Simulation summary

r²SCAN+rVV10 run on amorphous Ta71Y29 oxide (remark: a learned potential made the glass) finished: density = 7.136 g/cm³, modulus of elasticity in tension = 96.2 GPa, average cation coordination number = 6.02, average distance between bonded atoms = 2.082 Å, formation energy per atom = -3.26 eV/atom
r²SCAN with HSE06's shift run on non-crystalline Hf0.52Y0.24Ta0.13Ti0.11O1.945 (remark: a learned potential made the glass) finished: computed optical gap E_opt from Tauc extrapolation = 4.47 eV, real part of the refractive index at 633 nm = 2.095
DFT-r2SCAN run on non-crystalline Si0.15As0.07Se0.78 (remark: a learned potential made the glass) finished: static relative permittivity = 6.65
r²SCAN with HSE06's shift run on amorphous Al57Mg35Ti8 oxide (remark: a learned potential made the glass) finished: computed optical gap E_opt from Tauc extrapolation = 4.68 eV, real part of the refractive index at 633 nm = 1.723
DFT-r2SCAN run on non-crystalline Si0.48Te0.52 (remark: a learned potential made the glass) finished: static relative permittivity = 11.2
DFT-r2SCAN run on non-crystalline Sn0.8Ge0.2O2 (remark: a learned potential made the glass) finished: static relative permittivity = 14.9
r²SCAN+rVV10 run on amorphous In78Ga22 oxide (remark: a learned potential made the glass) finished: density = 6.583 g/cm³, modulus of elasticity in tension = 107 GPa, average cation coordination number = 5.46, average distance between bonded atoms = 2.115 Å, formation energy per atom = -1.82 eV/atom
r²SCAN+rVV10 run on non-crystalline SiBOxNy (Si:B = 84:16, O:N = 41:59) (remark: a learned potential made the glass) finished: density = 2.748 g/cm³, modulus of elasticity in tension = 180 GPa, average cation coordination number = 3.83, average distance between bonded atoms = 1.671 Å, formation energy per atom = -1.71 eV/atom